Calculated properties

| Formula | Case | Method | Remark | Result |
|---|---|---|---|---|
| a-GaZnO (Ga:Zn = 2:1) | Ga atom (bonded to 4 O at 1.79 to 1.89 Å), defect-free, melt-quenched sample 7 | HSE06 on r2SCAN geometries | such values missed their lab check; a learned potential made the glass | ⁷¹Ga C_Q -14.9 MHz |
| a-InGaO (In:Ga = 1:5) | Ga atom (bonded to 5 O; 3.34 Å from the defect) at an O vacancy holding one H (charge +1; as H on metal; the missing O was bonded to 3 Ga; nearest metals Ga at 1.9 Å, Ga at 2.1 Å, Ga at 2.4 Å, Ga at 3.4 Å and Ga at 3.6 Å) | r²SCAN | such values missed their lab check; a learned potential made the glass; includes a lasting rearrangement of the glass | ⁷¹Ga C_Q 3.4 MHz; electric field gradient asymmetry parameter 0.69 |